formula & symmetry & system & theory & remark & result \\
\hline
Fe$_{3}$GaGe$_{2}$ & P6/mmm & - & DFT-PBEsol & - & density of states within about 0.4 eV of the Fermi level 0.628 states/eV per atom; spin polarisation near the Fermi level -55.07 %; largest spin moment on one atom 1.552 μB \\
PtNiCu$_{2}$Al$_{6}$(010) surface & Cm & d$_{slab}$ = 4.1 Å & MS0 & - & work function 4.7 eV \\
Sr2Ag & C2/m & Ba substituting for Sr (3-fold site), 1 in 24 & vdW-DF & doubtful: it includes the strain energy of another functional's geometry & substitution energy 0.2 eV \\
In$_{2}$GaP$_{2}$Sb(010) surface & Imm2 & d$_{slab}$ = 6.3 Å & DFT-PBEsol & - & surface energy 0.7 J/m² \\
MgNi$_{4}$Ga$_{3}$ & R-3m & Si$_\text{Ga}$ (8-fold site), on 1 of 12 sublattice sites & optPBE-vdW & - & density of states within about 0.4 eV of the Fermi level 0.472 states/eV per atom \\
Ta5Mo4Fe & P4/mmm & neutral Mo vacancy (14-fold site), 40-atom cell, from the pure elements & SOGGA11 & doubtful: it includes the strain energy of another functional's geometry & formation energy 2.4 eV \\
Ag$_{2}$IrF$_{6}$ & P-31m & neutral Vac$_\text{F}$, 27 atoms per supercell, pure elements as reference & r2SCAN+rVV10 & doubtful: it includes the strain energy of another functional's geometry & formation energy 3.9 eV \\
NbCoC2 & P4/mmm & - & MS-B86bl & - & volume 10 Å³ per atom \\
W$_{5}$As$_{4}$(110) surface & I4/m & d$_{slab}$ = 13.6 Å & r2SCAN+SOC & doubtful: it includes the strain energy of another functional's geometry & surface energy 1.0 J/m² \\
Pb$_{3}$Zr$_{2}$TiO$_{9}$ & Cm & In$_\text{Zr}$, on 1 of 6 sublattice sites & DFT-r2SCAN & - & lattice constant a 5.721 Å; lattice constant b 17.17 Å; lattice constant c 4.306 Å; mean distance from the doped site to its 6 nearest neighbours 2.172 Å; change in volume per atom 0.510 % \\
NbWMo$_{2}$ & Fm-3m & - & rev-vdW-DF2 & - & density of states within about 0.4 eV of the Fermi level 0.507 states/eV per atom \\
Sc3Ru2Ga & P4/mmm & - & PET-MAD-S 1.6 (machine-learned potential) & - & formation energy -0.7 eV per atom \\
ZrNiGe & Pnma & - & HISS & - & density of states within about 0.4 eV of the Fermi level 0.206 states/eV per atom \\
ZrPtSe$_{4}$ & C2/m & I$_\text{Se}$ (next to 3 Pt), on 1 of 24 sublattice sites & optB88-vdW & doubtful: it includes the strain energy of another functional's geometry & substitution energy 0.5 eV \\
VNiP & P-62m & neutral Va$_\text{Ni}$, 27 atoms/cell & SCAN+rVV10 & - & density of states within about 0.4 eV of the Fermi level 0.853 states/eV per atom \\
TiSi2 & P3212 & Pb substituting for Si, 1 in 18 & PET-OMat-S (machine-learned potential) & - & substitution energy 2.4 eV \\
Au$_{4}$Cu$_{4}$Ge(001) surface & I4/mmm & d$_{slab}$ = 5.7 Å & DFT-HSE06 & - & work function 4.6 eV \\
Ni$_{6}$In$_{2}$C(111) surface & Fm-3m & d$_{slab}$ = 4.3 Å & DFT-PBEsol & - & work function 5.0 eV \\
MnCo5Zn2 & I4/mmm & (100) surface, 8.0 Å film & DFT-r2SCAN & - & density of states within about 0.2 eV of the Fermi level 0.645 states/eV per atom; spin polarisation near the Fermi level -42.77 %; largest spin moment on one atom 3.888 μB \\
VMoN$_{2}$(11-20) surface & P-6m2 & d$_{slab}$ = 4.2 Å & HSE12s & - & calculated band gap 0.0 eV \\
MnPt$_{5}$P & P4/mmm & - & DFT-HSE06 & - & calculated band gap 0.0 eV \\
RuPtAl$_{2}$ & P4/mmm & neutral Vac$_\text{Al}$, 32 atoms/cell & DFT-r2SCAN & - & mean outward shift of the defect site's first shell of neighbours 0.005 Å; largest shift of a host atom 0.056 Å \\
Zr2Br3ClI4 & P1 & - & DFT (LDA) & doubtful: it includes the strain energy of another functional's geometry & energy of mixing from ZrBr2I2 and ZrCl2I2 in the C2/c structure 0.923 meV/atom \\
TlCdSb & Pnma & neutral Cd-on-Tl antisite, 24-atom cell & DFT-r2SCAN & doubtful: it relaxed to a cell whose proportions differ from the given one's by over 8% & density of states within about 0.4 eV of the Fermi level 0.165 states/eV per atom \\
Na$_{3}$Mn$_{2}$SbO$_{6}$ & C2/m & neutral Vac$_\text{Mn}$, 48 atoms/cell & vdW-DF2 & - & net spin moment of the cell 2.999 μB; largest spin moment on one atom 4.386 μB \\
In$_{3}$PAs$_{2}$ & Pm & S$_\text{P}$ (site 1 of 2), on 1 of 4 sublattice sites & DFT (LDA) & doubtful: it includes the strain energy of another functional's geometry & substitution energy -0.3 eV \\
B$_{3}$AlNAsP$_{2}$ & Pm & - & DFT-r2SCAN & - & bulk modulus 156 GPa \\
Ca3Mg2Ga4 & C2/m & neutral H interstitial, 27-atom cell, from the pure elements & DFT-r2SCAN & - & formation energy -0.3 eV \\
cobalt(II) sulfide (CoS) & P-3m1 & Bi$_\text{Co}$, on 1 of 18 sublattice sites & DFT-PBEsol & doubtful: two programs disagree under PBEsol & net spin moment of the cell 0.937 μB \\
Ir$_{2}$CoAl$_{4}$(0001) surface & R-3m & d$_{slab}$ = 13.3 Å & DFT-HSE06 & - & calculated band gap 0.0 eV \\
CrI3 & - & sheet & HISS & - & ionization potential 6.8 eV \\
SrEuMg$_{2}$Bi$_{4}$ & Cmcm & - & MACE-MPA-0 (machine-learned potential) & - & bulk modulus 32 GPa \\